TiW2NbSe8 (P-6m2), neutral tungsten vacancy, 36-atom supercell, referenced to the pure elements / HSE06 hybrid DFT (remark: doubtful: it includes the strain energy of another functional's geometry) / formation energy: 5.56 eV
SrAlNbO5 (C2/c), neutral strontium self-interstitial, 32-atom supercell, referenced to the pure elements / rVV10 (remark: doubtful: it includes the strain energy of another functional's geometry) / formation energy: 1.39 eV